Simulation summary

skutterudite Os4EuSb12 by r2SCAN0 → Debye temperature 311 K [expt.: Debye temperature 304 K (filled skutterudite, single crystal, calorimetric, fitted together with an Einstein mode)]